According to r2SCAN molecular dynamics, the recoil ejection of SiH from the surface of pristine Si(100) in the p(2×2) buckled-dimer reconstruction after an uptake of 5.1 H atoms nm⁻² (kick along the outward normal to the group SiH as a whole, which has 3 Si-Si bonds to the surface and whose Si lies 1.39 Å below the highest atom, 1.18 nm² cell at 0 K, one trajectory after a recoil of 9.696 eV) has a greatest atomic displacement in the substrate at the instant the recoiling SiH escapes of 1.66 Å.